First-principles data

tetragonal Sr3Sc2O6 (space group I4/mmm, #139) by r2SCAN → ε(0) 24.8
hexagonal SrAuGe (space group P-6m2, #187) by M06-SX → N(E) within ~0.2 eV of E_F 0.279 states/eV per atom, average Fermi velocity 9.516 10⁵ m/s
rhombohedral ordered Sb1.5As2.5Ga (space group R3m, #160) by optB88-vdW → N(E) within ~0.2 eV of E_F 0.221 states/eV per atom
tetragonal AuAlSe2 (space group P4_2/m, #84), on the lattice of AgAlSe2 by GW (G₀W₀@r2SCAN) → calculated VBM–CBM gap 4.29 eV
CrB-type YSi (space group Cmcm, #63) by HSE06 (remark: without LO-TO splitting) → highest Γ-point phonon frequency 349 cm-1
monoclinic ScBiO4 (space group C2/c, #15) by HSE06 → electron effective mass m* 0.41 m0
Pb2SnGeAs4 (space group I-4) by TM (remark: doubtful: it relaxed to a cell whose proportions differ from the given one's by over 8%) → calculated VBM–CBM gap 0.00 eV
monoclinic Pb2HgO2I2 (space group C2/m, #12) by LDA → electron effective mass m* 0.38 m0